Relaxed structures from a DFT study of these cases:
- an N vacancy with added 2 H near the interface of Si3N4 on the polar faces of GaN
- an N vacancy near the interface of Si3N4 on the polar faces of GaN

They can include metastable forms and reference structures, such as a clean host or a free molecule. Learned potentials proposed many of the starting structures, and made any amorphous part.

A periodic cell (Ga75H23N145Si50, charge +5), relaxed in r2SCAN:
293
Lattice="11.4786 0 0 -0.4415 11.4701 0 -0.2932 -0.2245 23.9293" pbc="T T T"
H 7.242 10.278 0.038
N 10.191 1.215 0.47
N 0.05 6.592 0.564
N 9.206 4.389 0.703
N 1.715 0.419 0.821
N 7.016 1.95 0.783
N 6.151 4.969 0.787
N 3.073 5.764 0.831
N 2.187 8.841 0.847
N 10.565 9.619 0.792
N 4.335 11.067 0.81
N 3.873 2.702 0.85
N 0.789 3.548 0.853
N 8.324 7.342 0.932
N 5.284 8.064 0.906
N 7.442 10.387 1.02
Ga 8.751 2.481 1.287
Ga 9.258 10.951 1.342
Ga 0.437 1.653 1.392
Ga 5.723 3.151 1.439
Ga 4.756 6.255 1.436
Ga 1.812 7.015 1.39
Ga 10.148 7.835 1.374
Ga 0.865 10.176 1.402
Ga 6.567 0.267 1.483
Ga 3.389 0.888 1.477
Ga 2.615 4.082 1.482
Ga 10.971 4.842 1.458
Ga 7.868 5.553 1.488
Ga 3.935 9.315 1.523
Ga 7.015 8.599 1.581
N 0.374 1.739 3.348
N 8.809 2.505 3.281
N 10.12 7.844 3.322
N 9.235 10.936 3.307
N 6.55 0.199 3.42
N 3.486 0.949 3.414
N 5.671 3.259 3.381
N 2.585 4.005 3.414
N 10.981 4.827 3.36
N 7.888 5.549 3.395
N 4.821 6.315 3.393
N 1.706 7.085 3.359
N 3.922 9.362 3.431
N 0.83 10.126 3.368
N 7.015 8.61 3.478
Ga 1.696 0.45 4
Ga 10.107 1.238 3.995
Ga 7.027 2 3.977
Ga 3.914 2.737 4.032
Ga 0.82 3.507 4.009
Ga 9.222 4.268 3.997
Ga 6.112 5.033 4.027
Ga 3.034 5.807 4
Ga -0.039 6.6 4.025
Ga 8.365 7.335 4.027
Ga 2.131 8.861 4.027
Ga 10.547 9.647 3.979
Ga 7.472 10.425 4.013
Ga 5.241 8.082 4.066
Ga 4.355 11.159 4.061
N 7.013 2.007 5.942
N 9.22 4.288 5.945
N 10.538 9.658 5.939
N 1.692 0.473 5.969
N 10.102 1.242 5.957
N 3.905 2.76 5.982
N 0.813 3.524 5.964
N 6.119 5.049 5.971
N 3.024 5.818 5.961
N -0.062 6.591 5.973
N 8.35 7.355 5.968
N 5.231 8.107 6.003
N 2.132 8.885 5.978
N 7.463 10.426 5.966
N 4.344 11.175 6.008
Ga 6.565 0.227 6.572
Ga 3.447 0.988 6.607
Ga 0.385 1.748 6.617
Ga 8.772 2.508 6.578
Ga 5.673 3.262 6.581
Ga 2.578 4.037 6.593
Ga 10.982 4.799 6.591
Ga 7.89 5.564 6.557
Ga 4.785 6.313 6.591
Ga 1.713 7.096 6.588
Ga 10.11 7.89 6.588
Ga 7.01 8.636 6.56
Ga 3.896 9.384 6.594
Ga 0.816 10.168 6.605
Ga 9.229 10.931 6.586
N 6.547 0.228 8.543
N 8.76 2.523 8.539
N 5.655 3.271 8.545
N 7.878 5.589 8.508
N 1.707 7.109 8.545
N 6.995 8.649 8.524
N 3.439 1.008 8.579
N 0.391 1.758 8.605
N 2.567 4.046 8.563
N 10.982 4.809 8.56
N 4.778 6.317 8.556
N 10.106 7.927 8.552
N 3.885 9.384 8.556
N 0.821 10.182 8.593
N 9.228 10.946 8.555
Ga 6.99 2.018 9.141
Ga 9.195 4.319 9.12
Ga 6.124 5.049 9.124
Ga -0.066 6.619 9.118
Ga 8.337 7.374 9.085
Ga 5.227 8.109 9.09
Ga 7.456 10.437 9.105
Ga 4.317 11.182 9.103
Ga 10.09 1.264 9.176
Ga 3.887 2.793 9.196
Ga 0.829 3.541 9.232
Ga 3.002 5.819 9.175
Ga 2.12 8.882 9.18
Ga 10.547 9.706 9.231
Ga 1.703 0.479 9.257
N 8.333 7.413 11.041
N 10.07 1.294 11.135
N 6.973 2.01 11.118
N 9.162 4.367 11.072
N 6.123 5.043 11.096
N 2.989 5.829 11.148
N -0.09 6.659 11.06
N 5.234 8.098 11.089
N 7.451 10.443 11.088
N 4.276 11.151 11.066
N 3.874 2.821 11.194
N 2.129 8.859 11.179
N 1.726 0.476 11.295
N 0.814 3.569 11.258
N 10.56 9.774 11.289
Ga 7.002 8.656 11.53
Ga 6.494 0.208 11.588
Ga 10.927 4.885 11.622
Ga 4.773 6.29 11.637
Ga 3.908 9.359 11.617
Ga 8.746 2.58 11.686
Ga 5.667 3.276 11.728
Ga 7.847 5.661 11.676
Ga 10.086 7.946 11.683
Ga 3.51 1.019 11.763
Ga 1.649 7.066 11.751
Ga 9.156 11.038 11.787
Ga 0.345 1.761 11.863
Ga 2.567 4.099 11.943
Ga 0.907 10.15 11.943
N 6.227 -0.062 13.441
H 4.097 1.197 13.43
H 0.216 1.592 13.415
N 8.778 2.917 13.572
N 10.685 5.201 13.574
N 5 6.202 13.585
N 9.979 7.889 13.612
N 6.973 8.61 13.625
N 7.995 5.886 13.653
N 1.361 7.085 13.725
N 5.578 3.218 13.808
N 4.028 8.748 13.808
N 8.969 -0.126 13.862
N 2.901 4.38 13.883
H -0.116 4.544 13.979
N 1.577 9.795 13.963
H 6.547 3.448 14.055
Si 9.015 4.573 14.059
Si 8.412 7.5 14.138
Si 5.437 7.733 14.079
H 4.157 9.719 14.129
Si -0.286 6.832 14.199
Si 6.985 10.457 14.153
Si 4.551 4.681 14.297
Si 5.561 1.284 14.372
H 0.463 2.75 14.413
Si 2.344 8.322 14.351
H 9.313 10.927 14.407
Si 8.703 1.584 14.682
N 0.531 3.406 15.208
Si 0.929 10.514 15.296
N 7.127 1.466 15.389
Si 2.156 3.943 15.371
N 1.646 0.705 15.572
N 9.098 4.311 15.724
N 10.701 10.656 15.654
N 4.777 0.542 15.815
N 10.06 1.755 15.815
N 6.653 10.248 15.835
N 3.357 2.828 15.92
H 6.335 6.691 15.867
N 5.727 7.526 15.918
N 8.377 7.913 15.857
N 11.002 6.791 15.96
Si 10.489 3.383 16.099
N 4.714 5.029 16.051
H 2.207 6.771 16.073
Si -0.048 0.819 16.229
N 2.781 7.65 16.17
Si 3.172 1.187 16.261
H 9.012 5.105 16.342
Si 6.458 0.309 16.493
Si 7.006 8.74 16.508
Si 4.318 6.64 16.595
N 1.848 5.193 16.709
Si 9.736 7.637 16.869
N 1.196 9.692 16.908
Si 4.455 3.537 17.027
Si 0.245 5.651 17.077
H 6.562 2.615 17.273
Si -0.432 10.22 17.284
N 10.914 4.149 17.555
N 5.653 2.531 17.727
Si 1.722 8.353 17.739
N 2.789 1.154 17.93
H 6.819 6.086 17.86
N 10.21 8.946 17.936
N -0.099 0.345 17.979
N 9.399 6.453 18.053
N 7.025 0.351 18.156
N 3.976 6.452 18.244
N 7.089 8.919 18.166
H 2.355 0.304 18.251
N 3.394 3.809 18.33
Si 2.687 5.274 18.291
N 0.642 6.923 18.379
Si 7.95 5.994 18.812
Si 7.432 10.513 18.895
Si 2.667 2.452 19.013
Si 9.982 3.863 19.004
Si 5.875 1.35 19.135
N 9.654 2.197 19.173
H 8.656 2.096 19.332
N 8.329 4.425 19.33
Si 10.573 6.58 19.316
Si 10.448 0.707 19.448
N 2.107 8.654 19.429
N 9.044 10.716 19.516
Si 6.657 8.263 19.732
Si 10.125 9.322 19.675
Si 4.769 6.36 19.787
N 5.035 -0.092 19.887
N 10.936 5.02 19.914
N 1.244 2.856 19.953
N 2.238 5.58 19.988
N 3.899 2.197 20.148
N 5.52 4.874 20.161
N 7.552 6.911 20.217
Si 1.578 7.17 20.167
N 5.03 7.99 20.206
N 9.96 7.773 20.326
N 6.725 9.876 20.328
N 6.441 2.465 20.378
N 2.198 0.274 20.511
Si 7.172 3.998 20.504
Si 0.95 4.458 20.595
N 0.031 9.852 20.593
Si 1.771 10.027 20.59
Si 3.843 0.637 20.848
Si 4.921 3.333 20.778
Si 4.88 9.828 20.808
Si 1.151 1.497 21.13
H -0.323 10.679 21.113
N 11.028 0.85 21.197
Si 8.76 7.362 21.508
N 3.225 9.885 21.624
N 0.762 7.306 21.68
H 0.313 8.229 21.664
Si 7.327 10.137 21.963
N 8.389 0.308 22.181
N 7.392 4.292 22.2
N 0.729 4.757 22.277
N 9.575 5.99 22.344
N 8.257 8.758 22.28
N 4.536 3.635 22.405
N 5.586 10.146 22.41
N 4.139 0.909 22.499
N 1.722 2.272 22.549
N 10.145 2.998 22.517
H 7.606 0.823 22.611
Si 9.836 1.226 22.573
H 5.523 6.09 22.556
Si -0.166 6.164 22.732
Si 8.995 4.354 22.881
Si 5.807 4.703 22.995
Si 4.117 10.813 23.02
Si 3.468 2.378 23.075
Si 0.404 3.295 23.081
H 10.207 9.391 23.701
H 5.025 7.891 23.817
H 1.96 8.616 23.758
H 7.962 7.253 23.853

A periodic cell (Ga75H23N145Si50, charge +5), relaxed in r2SCAN:
293
Lattice="11.4786 0 0 -0.4415 11.4701 0 -0.2932 -0.2245 23.9293" pbc="T T T"
H 7.265 10.268 0.042
N 10.198 1.214 0.47
N 0.053 6.6 0.548
N 9.213 4.388 0.699
N 1.721 0.42 0.817
N 7.021 1.948 0.783
N 3.874 2.705 0.85
N 6.162 4.968 0.792
N 3.079 5.765 0.828
N 2.192 8.843 0.847
N 10.57 9.621 0.795
N 4.34 11.065 0.816
N 0.794 3.552 0.853
N 8.33 7.341 0.938
N 5.291 8.064 0.908
N 7.449 10.385 1.025
Ga 8.756 2.48 1.291
Ga 0.443 1.655 1.394
Ga 5.727 3.149 1.443
Ga 4.762 6.253 1.44
Ga 1.816 7.014 1.387
Ga 10.154 7.837 1.377
Ga 0.871 10.179 1.408
Ga 9.265 10.952 1.352
Ga 6.578 0.266 1.491
Ga 3.391 0.892 1.482
Ga 2.62 4.085 1.487
Ga 10.976 4.846 1.457
Ga 7.876 5.552 1.494
Ga 3.94 9.312 1.528
Ga 7.021 8.597 1.589
N 0.38 1.738 3.349
N 8.813 2.503 3.283
N 10.125 7.843 3.323
N 9.24 10.936 3.314
N 6.554 0.197 3.424
N 3.49 0.948 3.416
N 5.675 3.257 3.384
N 2.589 4.005 3.416
N 10.985 4.827 3.358
N 7.894 5.547 3.4
N 4.825 6.314 3.396
N 1.709 7.084 3.356
N 3.926 9.361 3.433
N 0.835 10.126 3.37
N 7.02 8.608 3.483
Ga 1.7 0.449 4.009
Ga 10.112 1.237 4.002
Ga 7.031 1.999 3.984
Ga 3.917 2.736 4.038
Ga 0.824 3.507 4.014
Ga 9.228 4.266 4.002
Ga 6.116 5.031 4.033
Ga 3.037 5.807 4.005
Ga -0.034 6.599 4.03
Ga 8.37 7.334 4.034
Ga 2.135 8.86 4.032
Ga 10.553 9.646 3.987
Ga 7.476 10.423 4.023
Ga 5.244 8.08 4.073
Ga 4.358 11.157 4.067
N 7.017 2.004 5.946
N 9.225 4.285 5.949
N 10.542 9.656 5.945
N 1.696 0.47 5.975
N 10.106 1.239 5.962
N 3.907 2.757 5.986
N 0.817 3.521 5.967
N 6.121 5.047 5.975
N 3.026 5.816 5.964
N -0.058 6.589 5.976
N 8.354 7.353 5.973
N 5.234 8.105 6.007
N 2.135 8.882 5.981
N 7.466 10.423 5.973
N 4.346 11.172 6.012
Ga 6.567 0.223 6.582
Ga 3.45 0.984 6.619
Ga 0.389 1.745 6.626
Ga 8.776 2.505 6.585
Ga 5.675 3.259 6.588
Ga 2.581 4.035 6.601
Ga 10.986 4.798 6.598
Ga 7.893 5.562 6.563
Ga 4.787 6.31 6.599
Ga 1.716 7.095 6.597
Ga 10.114 7.888 6.597
Ga 7.013 8.632 6.568
Ga 3.898 9.381 6.602
Ga 0.82 10.164 6.616
Ga 9.234 10.928 6.595
N 8.763 2.519 8.544
N 5.656 3.267 8.548
N 7.881 5.585 8.511
N 6.996 8.645 8.53
N 6.547 0.223 8.551
N 3.441 1.002 8.59
N 0.395 1.753 8.612
N 2.57 4.043 8.569
N 10.986 4.807 8.565
N 4.778 6.314 8.561
N 1.71 7.107 8.55
N 10.11 7.924 8.559
N 3.885 9.379 8.558
N 0.825 10.177 8.601
N 9.232 10.941 8.563
Ga 6.991 2.014 9.147
Ga 9.198 4.316 9.125
Ga 6.124 5.045 9.128
Ga -0.061 6.616 9.131
Ga 8.34 7.37 9.091
Ga 5.225 8.107 9.101
Ga 7.458 10.433 9.113
Ga 4.317 11.172 9.119
Ga 10.093 1.26 9.184
Ga 3.888 2.789 9.205
Ga 0.831 3.537 9.242
Ga 3.001 5.817 9.187
Ga 2.124 8.877 9.2
Ga 10.552 9.701 9.246
Ga 1.704 0.472 9.272
N 8.336 7.409 11.045
N 10.072 1.288 11.142
N 6.973 2.007 11.122
N 9.165 4.362 11.074
N 6.124 5.037 11.095
N -0.084 6.656 11.072
N 5.232 8.094 11.091
N 7.452 10.439 11.095
N 4.274 11.137 11.081
N 3.873 2.815 11.202
N 2.988 5.825 11.157
N 2.132 8.852 11.191
N 1.725 0.465 11.313
N 0.815 3.563 11.264
N 10.565 9.768 11.302
Ga 6.999 8.649 11.533
Ga 6.492 0.204 11.592
Ga 10.93 4.883 11.63
Ga 4.774 6.285 11.639
Ga 8.747 2.576 11.689
Ga 5.667 3.274 11.735
Ga 7.847 5.655 11.674
Ga 10.089 7.94 11.694
Ga 3.906 9.344 11.666
Ga 3.51 1.012 11.766
Ga 1.654 7.065 11.786
Ga 9.159 11.032 11.794
Ga 0.346 1.756 11.874
Ga 2.565 4.096 11.954
Ga 0.917 10.133 11.977
N 6.229 -0.057 13.446
H 4.102 1.2 13.442
H 0.213 1.601 13.428
N 8.777 2.914 13.574
N 10.682 5.197 13.583
N 7.992 5.876 13.645
N 5.006 6.194 13.58
N 9.976 7.88 13.624
N 6.97 8.605 13.621
N 1.361 7.074 13.749
N 5.575 3.218 13.817
N 4.022 8.731 13.804
N 8.968 -0.127 13.868
N 2.895 4.377 13.889
H -0.117 4.541 13.983
N 1.583 9.762 13.996
H 6.544 3.453 14.062
Si 9.012 4.57 14.058
Si 8.403 7.489 14.131
Si 5.432 7.723 14.086
Si 6.985 10.45 14.145
Si -0.28 6.829 14.212
H 4.141 9.688 14.165
Si 4.542 4.687 14.304
Si 5.554 1.29 14.369
H 0.474 2.765 14.43
Si 2.351 8.28 14.45
H 9.314 10.927 14.413
Si 8.706 1.584 14.684
N 0.536 3.417 15.229
Si 0.925 10.519 15.297
N 7.129 1.467 15.394
Si 2.159 3.967 15.392
N 1.648 0.71 15.582
N 10.691 10.678 15.636
N 9.09 4.316 15.726
N 4.78 0.548 15.825
N 10.058 1.773 15.825
N 8.349 7.892 15.848
N 6.646 10.236 15.828
N 3.357 2.83 15.926
H 6.277 6.66 15.889
N 5.698 7.513 15.92
N 10.999 6.801 15.979
Si 10.49 3.403 16.106
N 4.678 5.051 16.053
Si -0.049 0.832 16.226
N 2.852 7.795 16.207
Si 3.172 1.193 16.271
H 9.003 5.115 16.335
Si 6.459 0.292 16.472
Si 6.976 8.718 16.493
Si 4.199 6.684 16.565
N 1.855 5.183 16.752
Si 9.705 7.626 16.854
N 1.153 9.702 16.92
Si 4.462 3.549 17.017
Si 0.27 5.677 17.081
H 6.542 2.562 17.177
Si -0.466 10.218 17.262
Si 1.788 8.304 17.537
N 10.9 4.188 17.559
N 5.674 2.547 17.715
N 2.787 1.152 17.947
H 6.763 6.092 17.868
N 10.148 8.953 17.898
N -0.116 0.34 17.972
N 7.056 0.362 18.138
N 9.35 6.462 18.053
H 2.293 0.322 18.233
N 7.084 8.934 18.153
N 3.43 3.791 18.344
Si 2.701 5.241 18.289
N 3.959 6.448 18.252
N 0.61 6.989 18.422
Si 7.907 5.989 18.806
H 8.671 2.059 18.923
Si 7.447 10.518 18.877
Si 2.643 2.462 19.014
Si 9.961 3.875 18.996
Si 5.928 1.366 19.099
N 9.644 2.204 19.176
N 8.296 4.417 19.308
Si 10.514 6.585 19.316
Si 10.446 0.717 19.444
N 2.288 8.604 19.37
H 3.317 8.513 19.477
N 9.046 10.719 19.517
Si 10.104 9.312 19.618
Si 4.851 6.362 19.73
Si 6.646 8.287 19.709
N 5.039 -0.03 19.872
N 1.178 2.843 19.923
N 10.882 5.032 19.927
N 2.18 5.527 19.954
Si 1.521 7.098 20.087
N 5.007 8.018 20.142
N 3.787 2.257 20.236
N 5.527 4.871 20.162
N 7.505 6.917 20.214
N 9.913 7.792 20.322
N 6.724 9.9 20.319
N 6.396 2.461 20.375
N 0.082 9.82 20.449
N 2.2 0.279 20.533
Si 7.168 3.971 20.501
Si 0.901 4.442 20.578
Si 1.793 10.053 20.58
Si 4.891 3.351 20.778
Si 4.923 9.922 20.806
Si 3.84 0.683 20.852
H -0.278 10.649 20.982
Si 1.142 1.507 21.127
N 11.033 0.821 21.19
Si 8.729 7.366 21.511
N 0.743 7.301 21.617
H 0.299 8.222 21.602
N 3.252 9.888 21.58
Si 7.339 10.153 21.964
N 8.394 0.316 22.185
N 7.399 4.269 22.193
N 0.712 4.76 22.265
N 9.558 5.998 22.34
N 8.231 8.76 22.287
N 4.548 3.646 22.417
N 5.599 10.188 22.408
N 4.139 0.912 22.507
N 1.719 2.283 22.542
N 10.153 2.992 22.511
H 7.616 0.827 22.628
Si 9.845 1.222 22.574
H 5.559 6.091 22.557
Si -0.177 6.169 22.714
Si 8.998 4.348 22.877
Si 5.821 4.7 23.001
Si 4.131 10.833 23.034
Si 3.468 2.392 23.073
Si 0.405 3.301 23.082
H 10.215 9.397 23.705
H 5.031 7.884 23.818
H 1.964 8.618 23.757
H 7.964 7.249 23.859

A periodic cell (Ga75H23N145Si50, charge +5), relaxed in r2SCAN:
293
Lattice="11.4786 0 0 -0.4415 11.4701 0 -0.2932 -0.2245 23.9293" pbc="T T T"
H 7.262 10.26 0.039
N 10.201 1.213 0.465
N 0.061 6.6 0.547
N 9.218 4.389 0.699
N 1.724 0.419 0.812
N 7.024 1.947 0.776
N 0.799 3.552 0.85
N 6.166 4.968 0.792
N 3.083 5.764 0.825
N 2.195 8.843 0.846
N 10.574 9.62 0.792
N 4.343 11.066 0.815
N 3.879 2.705 0.851
N 8.334 7.341 0.934
N 5.293 8.064 0.907
N 7.452 10.383 1.02
Ga 8.757 2.48 1.295
Ga 0.447 1.654 1.395
Ga 5.732 3.148 1.446
Ga 4.764 6.252 1.444
Ga 1.822 7.014 1.392
Ga 10.159 7.835 1.378
Ga 0.875 10.179 1.412
Ga 9.268 10.95 1.353
Ga 6.583 0.266 1.493
Ga 3.391 0.893 1.486
Ga 2.624 4.086 1.491
Ga 10.981 4.844 1.46
Ga 7.88 5.552 1.497
Ga 3.942 9.311 1.53
Ga 7.023 8.595 1.591
N 0.381 1.736 3.347
N 8.814 2.502 3.282
N 10.127 7.842 3.321
N 9.241 10.934 3.311
N 6.556 0.196 3.422
N 3.491 0.947 3.416
N 5.677 3.255 3.384
N 2.591 4.004 3.417
N 10.987 4.825 3.359
N 7.896 5.545 3.4
N 4.826 6.312 3.395
N 1.711 7.083 3.357
N 3.928 9.36 3.432
N 0.836 10.125 3.37
N 7.021 8.607 3.482
Ga 1.702 0.447 4.014
Ga 10.114 1.235 4.004
Ga 7.032 1.996 3.99
Ga 3.919 2.734 4.043
Ga 0.826 3.505 4.017
Ga 9.229 4.265 4.006
Ga 6.117 5.029 4.036
Ga 3.039 5.805 4.011
Ga -0.033 6.598 4.033
Ga 8.372 7.332 4.037
Ga 2.136 8.858 4.035
Ga 10.554 9.645 3.989
Ga 7.477 10.421 4.026
Ga 5.245 8.078 4.076
Ga 4.359 11.156 4.071
N 7.015 2 5.948
N 9.223 4.283 5.949
N 10.541 9.653 5.944
N 1.697 0.467 5.977
N 10.106 1.236 5.961
N 3.907 2.754 5.988
N 0.817 3.519 5.967
N 6.121 5.044 5.974
N 3.026 5.813 5.965
N -0.059 6.587 5.976
N 8.353 7.351 5.973
N 5.233 8.103 6.005
N 2.134 8.88 5.981
N 7.465 10.422 5.973
N 4.346 11.17 6.011
Ga 6.565 0.22 6.589
Ga 3.451 0.981 6.626
Ga 0.389 1.743 6.63
Ga 8.774 2.501 6.588
Ga 5.675 3.257 6.594
Ga 2.581 4.033 6.606
Ga 10.986 4.795 6.601
Ga 7.891 5.56 6.567
Ga 4.787 6.309 6.603
Ga 1.715 7.093 6.602
Ga 10.112 7.885 6.6
Ga 7.011 8.63 6.572
Ga 3.897 9.379 6.606
Ga 0.819 10.161 6.62
Ga 9.232 10.924 6.6
N 8.759 2.514 8.543
N 7.876 5.583 8.514
N 6.992 8.643 8.528
N 6.544 0.217 8.556
N 3.441 0.997 8.595
N 0.394 1.75 8.612
N 5.654 3.265 8.551
N 2.57 4.04 8.571
N 10.985 4.803 8.564
N 4.776 6.313 8.559
N 1.707 7.103 8.552
N 10.105 7.92 8.559
N 3.882 9.376 8.557
N 0.821 10.173 8.601
N 9.228 10.936 8.564
Ga 9.194 4.312 9.123
Ga 6.118 5.045 9.137
Ga -0.065 6.613 9.131
Ga 8.333 7.371 9.097
Ga 5.222 8.106 9.111
Ga 7.454 10.427 9.123
Ga 4.315 11.164 9.133
Ga 10.092 1.255 9.184
Ga 6.987 2.009 9.153
Ga 3.888 2.785 9.212
Ga 0.832 3.534 9.244
Ga 3.003 5.815 9.194
Ga 2.123 8.875 9.204
Ga 1.702 0.467 9.276
Ga 10.549 9.697 9.25
N 8.325 7.41 11.048
N 10.072 1.283 11.138
N 6.967 2.001 11.126
N 9.16 4.355 11.068
N 6.114 5.037 11.101
N -0.094 6.651 11.068
N 5.227 8.093 11.086
N 7.448 10.432 11.102
N 4.271 11.125 11.094
N 3.872 2.809 11.207
N 2.99 5.824 11.161
N 2.125 8.848 11.185
N 1.722 0.459 11.315
N 0.816 3.559 11.264
N 10.559 9.762 11.304
Ga 6.488 0.196 11.604
Ga 10.925 4.876 11.622
Ga 6.985 8.644 11.558
Ga 8.744 2.568 11.682
Ga 5.664 3.274 11.745
Ga 7.842 5.65 11.669
Ga 4.775 6.297 11.669
Ga 10.077 7.935 11.699
Ga 3.899 9.329 11.7
Ga 3.509 1.005 11.766
Ga 1.648 7.06 11.775
Ga 9.156 11.029 11.795
Ga 0.345 1.752 11.873
Ga 2.568 4.096 11.96
Ga 0.911 10.124 11.978
H 0.209 1.593 13.427
N 6.241 -0.056 13.463
H 4.112 1.2 13.453
N 8.785 2.903 13.565
N 10.68 5.181 13.575
N 7.989 5.858 13.626
N 5.001 6.213 13.601
N 9.958 7.862 13.629
N 6.963 8.608 13.645
N 1.347 7.062 13.73
N 5.579 3.223 13.824
N 3.993 8.731 13.763
N 8.977 -0.121 13.859
N 2.903 4.374 13.891
H -0.116 4.528 13.971
Si 9.007 4.559 14.045
N 1.556 9.745 13.994
H 6.547 3.461 14.07
Si 8.378 7.466 14.134
Si -0.288 6.812 14.19
Si 5.409 7.733 14.184
H 4.099 9.674 14.163
Si 7.003 10.449 14.154
Si 4.55 4.707 14.317
Si 5.559 1.297 14.373
H 0.471 2.757 14.429
Si 2.336 8.262 14.442
H 9.323 10.935 14.406
Si 8.711 1.582 14.678
N 0.539 3.404 15.231
Si 0.913 10.508 15.296
N 7.138 1.48 15.402
Si 2.166 3.961 15.387
N 1.655 0.696 15.589
N 10.678 10.687 15.628
N 9.087 4.307 15.713
N 4.795 0.546 15.839
N 10.057 1.77 15.83
N 3.363 2.825 15.929
N 5.557 7.716 15.939
N 8.341 7.869 15.854
N 6.731 10.261 15.857
N 11.004 6.775 15.965
Si 10.486 3.401 16.098
N 4.671 5.06 16.059
Si -0.042 0.837 16.218
N 2.807 7.757 16.19
Si 3.183 1.188 16.273
H 8.963 5.1 16.323
Si 6.898 8.659 16.405
Si 6.48 0.288 16.46
Si 4.281 6.731 16.544
N 1.842 5.159 16.751
Si 9.717 7.585 16.813
N 1.112 9.684 16.919
Si 4.468 3.567 17.007
Si 0.271 5.658 17.076
H 6.528 2.545 17.152
Si -0.5 10.213 17.247
Si 1.779 8.288 17.505
N 10.885 4.184 17.558
N 5.677 2.564 17.718
N 2.783 1.153 17.948
H 6.75 6.117 17.865
N 10.099 8.946 17.892
N -0.124 0.331 17.972
N 7.044 0.37 18.148
N 9.336 6.468 18.055
H 2.266 0.335 18.229
N 3.954 6.466 18.232
H 8.235 8.646 18.152
N 7.23 8.902 18.154
N 3.442 3.803 18.343
Si 2.71 5.252 18.257
N 0.594 6.986 18.418
H 8.698 2.052 18.842
Si 7.894 5.965 18.794
Si 7.46 10.594 18.919
Si 2.649 2.474 19.001
Si 9.963 3.871 18.997
Si 5.905 1.394 19.095
N 9.643 2.199 19.185
N 8.294 4.404 19.304
Si 10.515 6.579 19.306
Si 10.463 0.726 19.445
N 2.281 8.609 19.359
H 3.307 8.516 19.454
N 9.059 10.718 19.532
Si 10.137 9.314 19.635
Si 4.822 6.347 19.704
Si 6.654 8.263 19.807
N 5.034 -0.022 19.868
N 1.187 2.846 19.921
N 10.882 5.028 19.928
N 2.188 5.536 19.937
Si 1.52 7.101 20.075
N 5.018 8.007 20.129
N 3.8 2.263 20.22
N 5.531 4.88 20.162
N 7.539 6.901 20.223
N 9.928 7.793 20.319
N 6.713 9.907 20.304
N 6.394 2.463 20.384
N 2.204 0.282 20.533
Si 7.174 3.965 20.505
N 0.092 9.829 20.465
Si 0.911 4.448 20.57
Si 1.804 10.056 20.572
Si 3.839 0.696 20.849
Si 4.891 3.363 20.778
Si 4.907 9.947 20.804
H -0.267 10.668 20.986
Si 1.15 1.513 21.125
N 11.042 0.825 21.189
Si 8.752 7.359 21.514
N 0.755 7.301 21.615
H 0.319 8.224 21.612
N 3.254 9.884 21.577
Si 7.333 10.166 21.97
N 8.395 0.323 22.177
N 7.405 4.272 22.194
N 0.723 4.761 22.258
N 9.571 6 22.342
N 8.21 8.757 22.253
N 4.547 3.653 22.416
N 5.597 10.199 22.399
N 4.141 0.918 22.503
N 1.727 2.286 22.54
N 10.159 2.995 22.508
H 7.62 0.837 22.623
Si 9.851 1.227 22.577
H 5.567 6.094 22.558
Si -0.161 6.17 22.716
Si 9.004 4.348 22.88
Si 5.825 4.703 23.003
Si 4.13 10.841 23.038
Si 3.472 2.397 23.076
Si 0.413 3.305 23.08
H 10.23 9.401 23.701
H 5.031 7.879 23.817
H 1.966 8.617 23.757
H 7.963 7.239 23.856
